Calculated properties

[r²SCAN+rVV10] LiAg2NbSe4 in P-42m: elastic constant (C11) = 52.3 GPa, elastic constant (C12) = 9.2 GPa, elastic constant (C13) = 4.8 GPa, elastic constant (C33) = 31.0 GPa, elastic constant (C44) = 3.4 GPa, elastic constant (C66) = 6.2 GPa
[r²SCAN shifted to the HSE06 gap] AmBa6Cl2F12 in P-6: computed onset above band gap = 1.16 eV, onset of direct absorption at 10 per μm = 4.19 eV, direct absorption at 589 nm = 0.00 per μm, efficiency of an ideal solar cell 0.5 μm thick by direct absorption = 2.7 %